With DFT-PBEsol, we obtain for an As substitutional on Ti in barium metatitanate (BaTiO₃) (Amm2) (1/6 substitution) a substitution energy E_sub of 6.80 eV.
With HSE06+D3(BJ), we obtain for a Sb substitutional on Se (site 4 of 4) in TaW₃S₄Se₄ (Cm) (1/8 substitution) (remark: doubtful: it includes the strain energy of another functional's geometry) a substitution energy E_sub of 2.18 eV.
Calculations on a Sn substitutional on In in indium monobismuthide (InBi) (P6̄m2) (1/18 substitution) with DFT-HSE06 (remark: doubtful) yield a substitution energy E_sub of 0.09 eV.
Calculations on a Hf substitutional on Sb (6-fold site) in Sb₄Te₃ (R3̄m) (1/16 substitution) with rev-vdW-DF2 (remark: doubtful: it includes the strain energy of another functional's geometry) yield a substitution energy E_sub of -1.03 eV.
With DFT-PBEsol, we obtain for a Sn substitutional on Bi in LiRuBi₂O₆ (P2₁/c) (1/8 substitution) (remark: not the ground state) a substitution energy E_sub of -0.64 eV.
Calculations on Cl substituting for O (site 1 of 2) in Sr2AlNbO6 (I4/m) (1 in 24) with DFT-HSE06 (remark: doubtful: it includes the strain energy of another functional's geometry) yield a substitution energy E_sub of 5.55 eV.
Calculations on S substituting for P in Ag2PO4 (Fddd) (1 in 6) with DFT-PBEsol yield a substitution energy E_sub of 2.37 eV.
Calculations on a Ga substitutional on In (7-fold site) in Sr₃Au₂In₇ (C2/m) (1/21 substitution) with r2SCAN+SOC (remark: doubtful: it includes the strain energy of another functional's geometry) yield a substitution energy E_sub of 0.11 eV.